Calculated properties

Crystal & System & Functional & Remark & Result \\
\hline
the transition state for diffusion of C into the Si-terminated ZrSi2(021) surface & axes c < a < b, 1.6 C atoms/nm², between its most stable site on the surface and that up to 2.58 Å deep & rev-vdW-DF2 & - & frozen-host vibration frequency of the carbon atom for the softer of its two modes transverse to the path 427 cm-1; C vibrational frequency (higher of two transverse modes, frozen lattice) 646 cm-1 \\
one carbon atom introduced into the amorphous WN structure & in one cell, at the highest saddle of the easiest endless path, with nearby atoms N 1.37, W 2.01, W 2.02, W 2.32 Å away & r²SCAN & a learned potential made the glass; no mode is imaginary here, as the unstable one also moves the host & ω_min of the three C vibrational modes in the frozen-host approximation 268 cm-1; vibrational wavenumber of C in the frozen host (intermediate of three modes) 615 cm-1; wavenumber of the highest of three localised carbon modes in a rigid host 1022 cm-1 \\